Simulation summary

With PBE, we obtain for WSnS5 (C2) ([010], [100] shear strain component = +1.5%) (remark: doubtful: the cells may differ in a second way, such as a distortion that only some of them made, so their differences needn't come from the stated change) a hole effective mass m_h* harmonically averaged over directions of 0.950 m_e. With PBEsol, we obtain for orthorhombic perovskite barium titanate (biaxially strained by +2.4% in the (001) plane, cell otherwise fixed) a hole effective mass m_h* harmonically averaged over directions of 1.237 m_e, an elastic strain energy of 15.22 meV per atom and a mean in-plane normal stress in the tension-positive convention of 7.728 GPa. Calculations on AlPtNb6 (Pm-3) with MACE-MPA-0 (machine-learned potential) yield a G_Hill of 81.91 GPa, a Young's modulus (Voigt–Reuss–Hill average) of 212.5 GPa, an elastic tensor component C11 of 307.1 GPa, an elastic tensor component C12 of 108.5 GPa and an elastic tensor component C44 of 71.98 GPa. Calculations on titanium orthosilicate (P2) ((100) biaxial strain, ε = -1.5%) with PBEsol (remark: doubtful) yield a hole effective mass m_h* harmonically averaged over directions of 2.401 m_e. Calculations on Hf3P2Se2S (Amm2) with PBE yield an a of 3.540 Å, a b-axis length of 12.58 Å, a lattice parameter c of 7.318 Å, a theoretical density of 8.027 g/cm^3, a mean distance to the closest neighbouring atom of 2.588 Å and a d_min(Se–first shell) of 2.583 Å. With PBE, we obtain for TaNbC2 (R-3m) (+1.5% biaxial strain in the (0001) plane) an a of 3.215 Å, a lattice parameter c of 15.37 Å, a theoretical density of 10.79 g/cm^3, a mean distance to the closest neighbouring atom of 2.250 Å, a d_min(Ta–first shell) of 2.244 Å and a longest Ta–X distance (X = first-shell neighbor) of 2.244 Å. With PBE, we obtain for RuHfPb2O6 (I4/m) ((110) biaxial strain, ε = +1.2%) an electronic density of states near the Fermi level (within about 0.2 eV) of 0.289 states/eV per atom, a spin polarization near E_F of -96.92 % and a max. atomic spin moment m_s of 1.417 Bohr magnetons. Calculations on SnGeTe2 (P4/mmm) ((100) biaxial strain, ε = +2%) with PBEsol yield an average volume per atom of 29 Å3/atom. Calculations on Sn2ZrBa3O9 (P-3m1) with HSE06 yield a computed energy band gap of 4.6 eV. With PW91, we obtain for BaLi2SnSe4 (I-42m) an effective mass of electrons of 0.47 m_e. With PBE+D3, we obtain for anti-K2NiF4-type Ca4As2O (ε_[001] = +1%, uniaxial) an effective mass of electrons of 0.26 m_e. Calculations on TaNbLi2O6 (R3) with PW91 (remark: doubtful) yield an effective mass of electrons of 2.72 m_e. With PBEsol, we obtain for ZnCdMg2O4 (P3m1) (P3m1 ordered phase, 10% dissimilar pairs) a formation energy of -1.9 eV atom⁻¹. Calculations on AlB3N4 (Imm2) (under an applied pressure of 2 GPa) with r2SCAN+D3(BJ) yield an effective mass of electrons of 0.60 m_e. Calculations on GaAlNAs (P3m1) with PBE yield an electronic density of states near the Fermi level (within about 0.2 eV) of 0.108 states/eV per atom. Calculations on RuPBr (P-6m2) (at 1.5 GPa) with LDA (remark: doubtful) yield an average volume per atom of 17 Å3/atom.